We ran r2SCAN on Zn replacing Ta at the coherent twin interface with (112) twin plane in Ta (space group Im-3m) (after shear displacement parallel to the boundary plane, starting from the ideal structure) (remark: not checked against measurements; the reference site may not be converged) and found that its segregation energy at the site closest to the fault plane (negative = bound) is -0.059 eV.
When Cd_Ti at the (0001) I2 stacking fault in Ti (space group P63/mmc) is calculated with PBEsol on r2SCAN geometries (remark: not checked against measurements), the segregation energy at the site closest to the fault plane (negative = bound) is -0.307 eV.
When Ti_N in the outermost plane of the TiN(100) surface (Ti displaced from the lattice site after relaxation) is calculated with RPBE on rescaled rev-vdW-DF2 geometries (remark: the same calculation in rev-vdW-DF2 missed its lab check on pure metals; magnetic, but relaxed without spin; metastable, as the impurity lies lower away from the site; reference state: run without spin, though it may be magnetic), the energy of the impurity at this site relative to the same kind of site 4.3 Å deep (negative means more stable here) is -3.85 eV.
We ran RPBE on r2SCAN geometries on the Os vacancy at the I2 stacking fault on (0001) in Os (space group P63/mmc) (remark: not checked against measurements; the reference site may not be converged) and found that its segregation energy at the site closest to the fault plane (negative = bound) is -0.302 eV.
We ran BEEF-vdW on rescaled rev-vdW-DF2 geometries on one P atom filling a single Si vacancy 0.4 Å beneath the Sc-terminated (010) facet of ScSi (axes labelled so that c < a < b) (remark: the same calculation in rev-vdW-DF2 missed its lab check on pure metals; reference state: run without spin, though it may be magnetic) and found that its energy of the impurity at this site relative to the same kind of site 5.4 Å deep (negative means more stable here) is 0.08 eV.
When Mn replacing Au at the coherent twin interface with (111) twin plane in Au (space group Fm-3m) is calculated with r2SCAN (remark: not checked against measurements), the segregation energy at the site closest to the fault plane (negative = bound) is 0.014 eV and the E_seg at the most stable site near the fault, negative for binding is -0.001 eV.